DFT results

PdNiSn4 in P2_1/c, no. 14, (010) slab, 13.9 Å film; r2SCAN meta-GGA; work function 4.25 eV
Rh4AlGa3Ge2 in Cm, no. 8; DFT (PBEsol); E_form -0.57 eV/atom
CoNiCu3 in Cm, no. 8; HSE06 hybrid DFT; calculated Eg 0.00 eV
Y2Rh2Zn in Immm, no. 71, (010) slab, 8.7 Å film; HSE06 hybrid DFT; work function 3.33 eV
Ba4Ti3O10 in Fmm2, no. 42, Ti-site Zr (site 1 of 2), 1 in 6; HSE06 hybrid DFT; substitution energy -0.84 eV
PdAl2 in Fm-3m, no. 225, Pd-site Cd, 1 in 16; r2SCAN+rVV10 (remark: doubtful); density of states within about 0.4 eV of the Fermi energy 0.311 states/eV per atom
Sr2AlGeAs in P-1, no. 2, Ge-site Si, 1 in 6; r2SCAN meta-GGA; calculated width of the largest electronic gap close to EF 0.366 eV; calculated HOMO-LUMO gap 0.366 eV
LaCu2GaGe in I4mm, no. 107, Ga-site Au, 1 in 5; HSE06 hybrid DFT; density of states within about 0.4 eV of the Fermi energy 0.330 states/eV per atom
ZrTi2Ni9 in R-3m, no. 166, (0001) slab, 6.2 Å film; r2SCAN meta-GGA; mean distance to the closest neighbouring atom 2.526 angstrom; height difference between the highest and lowest nuclei in the film 4.160 angstrom; closest atom–atom distance 2.511 angstrom
Pt3PdSe8, neutral Se-site vacancy (next to 1 Pd and 2 Pt) in a sheet, 48-atom cell, from the pure elements; MS1 (remark: doubtful: it includes the strain energy of another functional's geometry); defect formation energy 1.84 eV
PtCu4 in I4/mmm, no. 139, (101) slab, 10.8 Å film; r2SCAN+SOC (remark: doubtful: it includes the strain energy of another functional's geometry); E_surf 1.87 J m-2
Th2S2SeH2 in R-3m, no. 166, 2D form, 3 layers; DFT-LDA; hole conductivity effective mass (directional harmonic mean) 0.946 m_0
RhAsP in P21/c; optPBE-vdW; hole conductivity effective mass (directional harmonic mean) 0.242 m_0; median optical transition energy E_med 2.896 eV
VHf3NbC5 in Imm2, no. 44, (010) slab, 6.7 Å film; HSE06 hybrid DFT; work function 3.65 eV
Mg2Cd3HgS6 in Cm, As substituting for S (next to 3 Cd and 1 Mg), 1 in 18; r2SCAN+rVV10 (remark: doubtful: it includes the strain energy of another functional's geometry); substitution energy 2.90 eV
CoPt2Cu in R3m, (11-20) surface, 8.0 Å film; HSE06 hybrid DFT; magnetic moment 0.71 Bohr magnetons per atom